Relaxed structures from a DFT study of the gas-phase protolysis SiHF2CH3 + HF → SiHF3 + CH4

They can include metastable forms and fragments. Learned potentials proposed many of the starting structures.

A free molecule (1 C, 2 F, 4 H and 1 Si atoms, singlet), relaxed in ωB97X-D3(BJ):
8
pbc="F F F"
C -0.314 0.468 -0.812
H 0.431 1.196 -1.169
H -1.243 1.009 -0.576
H -0.524 -0.241 -1.628
Si 0.312 -0.422 0.673
H 1.556 -1.189 0.46
F 0.582 0.62 1.852
F -0.8 -1.44 1.2
